{"compound": "Al2Pd5La", "space_group": "I4/mmm, No. 139", "method": "DFT-r2SCAN", "ρ [g/cc]": 9.113, "average nearest-neighbour interatomic distance [angstrom]": 2.661, "unit-cell edge length a [angstrom]": 4.188, "lattice parameter c [angstrom]": 15.07, "average distance from the Pd site to its first coordination shell [angstrom]": 2.914}
{"compound": "IrMoSr", "space_group": "P4/nmm, No. 129", "method": "DFT-r2SCAN", "ρ [g/cc]": 8.594, "average nearest-neighbour interatomic distance [angstrom]": 2.797, "unit-cell edge length a [angstrom]": 4.564, "lattice parameter c [angstrom]": 6.971, "average distance from the Mo site to its 4 nearest neighbors [angstrom]": 2.513}
{"compound": "BAl2As2Sb", "space_group": "Pm, No. 6", "method": "DFT-HSE06", "ρ [g/cc]": 4.369, "average nearest-neighbour interatomic distance [angstrom]": 2.271, "unit-cell edge length a [angstrom]": 6.858, "lattice parameter b [angstrom]": 3.892, "lattice parameter c [angstrom]": 9.581, "lattice angle β of the conventional cell [deg]": 90.42}
{"compound": "In2ScAlN4", "space_group": "Cm, No. 8", "method": "DFT-r2SCAN", "ρ [g/cc]": 6.560, "average nearest-neighbour interatomic distance [angstrom]": 2.169, "unit-cell edge length a [angstrom]": 10.50, "lattice parameter b [angstrom]": 3.177, "lattice parameter c [angstrom]": 5.510, "lattice angle β of the conventional cell [deg]": 99.98}
{"compound": "GaIrSc2", "space_group": "Fm-3m, No. 225", "method": "DFT-r2SCAN", "ρ [g/cc]": 8.286, "average nearest-neighbour interatomic distance [angstrom]": 2.840, "unit-cell edge length a [angstrom]": 6.558, "average distance from the Ga site to its 8 nearest neighbors [angstrom]": 2.840}
{"compound": "Zn2AgCa2", "space_group": "Immm, No. 71", "method": "DFT-r2SCAN", "ρ [g/cc]": 4.611, "average nearest-neighbour interatomic distance [angstrom]": 2.825, "unit-cell edge length a [angstrom]": 4.681, "lattice parameter b [angstrom]": 5.204, "lattice parameter c [angstrom]": 9.425, "average distance from the Ag site to its 4 nearest neighbors [angstrom]": 2.693}
{"compound": "InScC", "space_group": "R-3m, No. 166", "method": "DFT-r2SCAN", "remark": "doubtful: the cells may differ in a second way, such as a distortion that only some of them made, so their differences needn't come from the stated change", "ρ [g/cc]": 5.601, "average nearest-neighbour interatomic distance [angstrom]": 2.319, "unit-cell edge length a [angstrom]": 3.581, "lattice parameter c [angstrom]": 27.52, "average distance from the C site to its 4 nearest neighbors [angstrom]": 2.291}
{"compound": "Ta3CdB8", "space_group": "P6/mmm, No. 191", "method": "DFT-r2SCAN", "remark": "doubtful", "ρ [g/cc]": 10.19, "lattice parameter c [angstrom]": 14.82, "average distance from the Cd site to its 12 nearest neighbors [angstrom]": 3.026}
{"compound": "AlCu2Ag", "space_group": "Ama2, No. 40", "method": "DFT-r2SCAN", "ρ [g/cc]": 7.963, "average nearest-neighbour interatomic distance [angstrom]": 2.605, "unit-cell edge length a [angstrom]": 4.351, "lattice parameter b [angstrom]": 9.386, "lattice parameter c [angstrom]": 5.351, "average distance from the Al site to its 12 nearest neighbors [angstrom]": 2.684}
{"compound": "NbLaPb2O6", "space_group": "I4/m, No. 87", "method": "DFT-HSE06", "ρ [g/cc]": 8.073, "average nearest-neighbour interatomic distance [angstrom]": 2.151, "unit-cell edge length a [angstrom]": 5.942, "lattice parameter c [angstrom]": 8.649, "average distance from the Pb site to its 8 nearest neighbors [angstrom]": 2.804}
{"compound": "CdPb2O2I2", "space_group": "C2/m, No. 12", "method": "r2SCAN+rVV10", "ρ [g/cc]": 7.589, "average nearest-neighbour interatomic distance [angstrom]": 2.462, "unit-cell edge length a [angstrom]": 12.54, "lattice parameter b [angstrom]": 4.020, "lattice parameter c [angstrom]": 8.350, "lattice angle β of the conventional cell [deg]": 122.3}
{"compound": "CuNaBa4O6", "space_group": "C2/m, No. 12", "method": "DFT-r2SCAN", "ρ [g/cc]": 5.737, "average nearest-neighbour interatomic distance [angstrom]": 2.216, "unit-cell edge length a [angstrom]": 5.588, "lattice parameter b [angstrom]": 13.64, "lattice parameter c [angstrom]": 5.590, "lattice angle β of the conventional cell [deg]": 96.13}
{"compound": "Cu2NiSiO4", "space_group": "P2/m", "method": "DFT-r2SCAN", "ρ [g/cc]": 5.778, "average nearest-neighbour interatomic distance [angstrom]": 1.830, "unit-cell edge length a [angstrom]": 5.088, "lattice parameter b [angstrom]": 2.800, "lattice parameter c [angstrom]": 5.907, "lattice angle β of the conventional cell [deg]": 108.4}
{"compound": "CuMg", "space_group": "P4/mmm, No. 123", "method": "DFT-r2SCAN", "ρ [g/cc]": 4.808, "average nearest-neighbour interatomic distance [angstrom]": 2.701, "unit-cell edge length a [angstrom]": 3.101, "lattice parameter c [angstrom]": 3.156, "average distance from the Cu site to its 11 nearest neighbors [angstrom]": 2.810}
{"compound": "Ga7P4As3", "space_group": "R3m, No. 160", "method": "DFT-r2SCAN", "ρ [g/cc]": 4.662, "average nearest-neighbour interatomic distance [angstrom]": 2.379, "unit-cell edge length a [angstrom]": 3.919, "average distance from the Ga site to its 4 nearest neighbors [angstrom]": 2.401}
{"compound": "GaAg2BTe2Se2", "space_group": "C2, No. 5", "method": "DFT-PBEsol", "ρ [g/cc]": 6.155, "average nearest-neighbour interatomic distance [angstrom]": 2.316, "unit-cell edge length a [angstrom]": 8.442, "lattice parameter b [angstrom]": 10.73, "lattice parameter c [angstrom]": 5.830, "lattice angle β of the conventional cell [deg]": 133.5}
{"compound": "Al2PtPd", "space_group": "P4/mmm", "method": "DFT-r2SCAN", "ρ [g/cc]": 10.31, "average nearest-neighbour interatomic distance [angstrom]": 2.649, "unit-cell edge length a [angstrom]": 3.071, "lattice parameter c [angstrom]": 6.070, "average distance from the Al site to its 12 nearest neighbors [angstrom]": 2.784}
{"compound": "In3AlMn4", "space_group": "I4/mmm, No. 139", "method": "DFT-r2SCAN", "ρ [g/cc]": 7.084, "average nearest-neighbour interatomic distance [angstrom]": 2.883, "unit-cell edge length a [angstrom]": 5.902, "lattice parameter c [angstrom]": 7.958, "average distance from Al to its 12 nearest neighbors [angstrom]": 2.906, "average distance from In to its 12 nearest neighbors [angstrom]": 2.906}
{"compound": "Al3Ga2As5", "space_group": "I-4m2, No. 119", "method": "DFT-r2SCAN", "ρ [g/cc]": 4.327, "average nearest-neighbour interatomic distance [angstrom]": 2.456, "unit-cell edge length a [angstrom]": 4.014, "lattice parameter c [angstrom]": 28.34, "average distance from the As site to its 4 nearest neighbors [angstrom]": 2.457}
{"compound": "Rb4ClBr3", "space_group": "Pm-3m, No. 221", "system": "uniaxial strain ε = +2.4% along [110]", "method": "DFT-HSE06", "ρ [g/cc]": 3.086, "average nearest-neighbour interatomic distance [angstrom]": 3.446, "minimum distance from Cl to its nearest neighbors [angstrom]": 3.446, "maximum first-shell bond length around chlorine [angstrom]": 3.472, "average transverse strain [%]": -0.755}
{"compound": "Mo2Ta2S7Se", "space_group": "P3m1, No. 156", "method": "r2SCAN+rVV10", "ρ [g/cc]": 6.261, "average nearest-neighbour interatomic distance [angstrom]": 2.453, "unit-cell edge length a [angstrom]": 3.319, "lattice parameter c [angstrom]": 23.83, "average distance from the Mo site to its 6 nearest neighbors [angstrom]": 2.433}
{"compound": "MnY2Mg3", "space_group": "P4/mmm, No. 123", "method": "DFT-PBEsol", "ρ [g/cc]": 3.626, "average nearest-neighbour interatomic distance [angstrom]": 3.069, "unit-cell edge length a [angstrom]": 3.425, "lattice parameter c [angstrom]": 11.93, "average distance from the Mn site to its 8 nearest neighbors [angstrom]": 2.853}
{"compound": "In2Cu4TiZr", "space_group": "P4/mmm, No. 123", "method": "DFT-r2SCAN", "ρ [g/cc]": 8.287, "average nearest-neighbour interatomic distance [angstrom]": 2.702, "unit-cell edge length a [angstrom]": 4.442, "lattice parameter c [angstrom]": 6.324, "average distance from the Zr site to its 8 nearest neighbors [angstrom]": 2.778}
{"compound": "2H-SiC", "space_group": "P63mc", "system": "started as wurtzite", "method": "DFT-r2SCAN", "ρ [g/cc]": 3.223, "average nearest-neighbour interatomic distance [angstrom]": 1.882, "unit-cell edge length a [angstrom]": 3.074, "lattice parameter c [angstrom]": 5.047, "closest interatomic contact involving silicon [angstrom]": 1.882, "observed": "density 3.2 g/cm³ (2H wurtzite, single crystal, X-ray density, X-ray diffraction), a = 3.081, c = 5.039 Å (α, wurtzite)"}
{"compound": "Cd2Ca2KAs3", "space_group": "R-3m, No. 166", "method": "DFT-r2SCAN", "ρ [g/cc]": 4.015, "average nearest-neighbour interatomic distance [angstrom]": 2.863, "unit-cell edge length a [angstrom]": 4.536, "lattice parameter c [angstrom]": 39.61, "average distance from the Ca site to its 4 nearest neighbors [angstrom]": 2.946}
{"compound": "BiCdSrK2Sb", "space_group": "I212121, No. 24", "method": "DFT-PBEsol", "ρ [g/cc]": 4.615, "average nearest-neighbour interatomic distance [angstrom]": 3.291, "unit-cell edge length a [angstrom]": 7.180, "lattice parameter b [angstrom]": 7.185, "lattice parameter c [angstrom]": 16.99, "average distance from the Sr site to its 12 nearest neighbors [angstrom]": 3.562}
{"compound": "Ga2Rh3Ba", "space_group": "P6/mmm, No. 191", "method": "DFT-r2SCAN", "ρ [g/cc]": 8.845, "average nearest-neighbour interatomic distance [angstrom]": 2.656, "unit-cell edge length a [angstrom]": 5.831, "lattice parameter c [angstrom]": 3.733, "average distance from the Ga site to its 6 nearest neighbors [angstrom]": 2.513}
{"compound": "NbAl", "space_group": "Cmcm", "method": "DFT-r2SCAN", "ρ [g/cc]": 5.907, "average nearest-neighbour interatomic distance [angstrom]": 2.580, "unit-cell edge length a [angstrom]": 3.441, "lattice parameter b [angstrom]": 10.12, "lattice parameter c [angstrom]": 3.870, "average distance from the Al site to its 2 nearest neighbors [angstrom]": 2.483}
{"compound": "AlVHf", "space_group": "P4/nmm, No. 129", "method": "DFT-PBEsol", "ρ [g/cc]": 8.424, "average nearest-neighbour interatomic distance [angstrom]": 2.654, "unit-cell edge length a [angstrom]": 3.688, "lattice parameter c [angstrom]": 7.432, "average distance from the Al site to its 9 nearest neighbors [angstrom]": 2.700}
{"compound": "LaMg3", "space_group": "P63/mmc, No. 194", "method": "DFT-r2SCAN", "ρ [g/cc]": 3.186, "average nearest-neighbour interatomic distance [angstrom]": 3.280, "unit-cell edge length a [angstrom]": 6.964, "lattice parameter c [angstrom]": 5.257, "average distance from the La site to its 12 nearest neighbors [angstrom]": 3.427}
{"compound": "Ti4BN3", "space_group": "Pm-3m, No. 221", "method": "DFT-r2SCAN", "ρ [g/cc]": 5.140, "average nearest-neighbour interatomic distance [angstrom]": 2.145, "unit-cell edge length a [angstrom]": 4.289, "average distance from the Ti site to its 6 nearest neighbors [angstrom]": 2.145}
{"compound": "K3GaP2O8", "space_group": "C2/m", "method": "DFT-r2SCAN", "ρ [g/cc]": 3.413, "average nearest-neighbour interatomic distance [angstrom]": 1.820, "unit-cell edge length a [angstrom]": 8.975, "lattice parameter b [angstrom]": 5.269, "lattice parameter c [angstrom]": 7.758, "lattice angle β of the conventional cell [deg]": 90.56}